{"formula": "LaMnSi2", "sg": "Cmcm", "xc": "r2SCAN meta-GGA", "density [g/cc]": 5.29, "E_compound − E_competing phases [meV atom⁻¹]": -2, "crystal binding energy relative to isolated atoms [eV/atom]": 4.78, "electronic DOS g(EF) [per eV per atom]": 0.38}
{"formula": "HgTe", "sg": "F-43m", "xc": "r2SCAN meta-GGA", "density [g/cc]": 7.68, "E_compound − E_competing phases [meV atom⁻¹]": -200, "crystal binding energy relative to isolated atoms [eV/atom]": 1.57, "electronic DOS g(EF) [per eV per atom]": 0.01, "lab value": "density 8.079 g/cm³ (single crystal, 290 K), cohesive energy 71.7 kcal/mol"}